Simulation summary

ordered SiS₀.₅Te₁.₅ [Cm, #8]
functional: r2SCAN+D3(BJ)
unit cell dimension a: 11.76 Å
cell length b: 6.163 Å
lattice parameter c: 6.440 Å
crystallographic density Dx: 3.946 g/cm3
average distance from each atom to its closest neighbor: 2.334 Å
β angle of the conventional unit cell: 121.9 deg

Pb₂Cd₂S₃Te [Pm, #6]
functional: r²SCAN
unit cell dimension a: 7.358 Å
cell length b: 4.298 Å
lattice parameter c: 7.677 Å
crystallographic density Dx: 5.907 g/cm3
average distance from each atom to its closest neighbor: 2.625 Å
β angle of the conventional unit cell: 91.90 deg

Al₃P₂As [Cm, #8]
functional: r²SCAN
unit cell dimension a: 20.36 Å
cell length b: 3.922 Å
lattice parameter c: 6.789 Å
crystallographic density Dx: 2.830 g/cm3
average distance from each atom to its closest neighbor: 2.384 Å
β angle of the conventional unit cell: 109.4 deg

zinc-blende ZnSe [F-43m], at 2 GPa
functional: r²SCAN
unit cell dimension a: 5.611 Å
crystallographic density Dx: 5.426 g/cm3
average distance from each atom to its closest neighbor: 2.430 Å
minimum distance from Se to its nearest neighbors: 2.430 Å
distance from Se to its farthest first-shell neighbor: 2.430 Å
volumetric change: -2.828 %
measured: ZnSe (F-43m) at ambient pressure: density 5.263 g/cm³; ZnSe (cubic, F-43m) at ambient pressure: a = 5.668 Å (300 K)

V6RuCo [Pm-3]
functional: r²SCAN
unit cell dimension a: 4.685 Å
crystallographic density Dx: 7.519 g/cm3
average distance from each atom to its closest neighbor: 2.390 Å

SrZn2Si2N [Fmmm]
functional: r²SCAN
unit cell dimension a: 5.762 Å
cell length b: 5.766 Å
lattice parameter c: 12.36 Å
crystallographic density Dx: 4.669 g/cm3
average distance from each atom to its closest neighbor: 2.155 Å
average bond length from Zn to its 4 closest atoms: 2.461 Å

gold oxide Au₃O₂ [R3̄m, #166]
functional: r²SCAN
unit cell dimension a: 6.568 Å
lattice parameter c: 6.610 Å
crystallographic density Dx: 12.57 g/cm3
average distance from each atom to its closest neighbor: 2.022 Å
average bond length from Au to its 2 closest atoms: 2.022 Å

ordered Rb₀.₅Li₀.₅Cl [Cmcm, #63]
functional: r²SCAN
unit cell dimension a: 4.125 Å
cell length b: 14.45 Å
lattice parameter c: 7.187 Å
crystallographic density Dx: 2.532 g/cm3
average distance from each atom to its closest neighbor: 2.601 Å

methane [I4̄3m, #217], under 1.5 GPa pressure
functional: HSE06+D3
remark: doubtful: two programs disagree under rVV10
unit cell dimension a: 4.241 Å
volumetric change: -18.83 %

Y2Mn2FeCoGe4 [C222]
functional: r²SCAN
unit cell dimension a: 5.616 Å
cell length b: 10.87 Å
lattice parameter c: 5.610 Å
crystallographic density Dx: 6.723 g/cm3
average distance from each atom to its closest neighbor: 2.584 Å

Ga₃Al₂AsSb₄ [R3m, #160], uniaxially strained by -0.8% along [0001]
functional: r²SCAN
unit cell dimension a: 4.297 Å
lattice parameter c: 52.11 Å
crystallographic density Dx: 4.933 g/cm3
average distance from each atom to its closest neighbor: 2.595 Å
minimum distance from As to its nearest neighbors: 2.449 Å
distance from As to its farthest first-shell neighbor: 2.580 Å

Cr₄Ru intermetallic [I4/m, #87], biaxial ε∥ = +2%, (001) plane
functional: r²SCAN
unit cell dimension a: 6.566 Å
lattice parameter c: 2.813 Å
crystallographic density Dx: 8.464 g/cm3
average distance from each atom to its closest neighbor: 2.488 Å
minimum distance from Cr to its nearest neighbors: 2.466 Å
distance from Cr to its farthest first-shell neighbor: 3.053 Å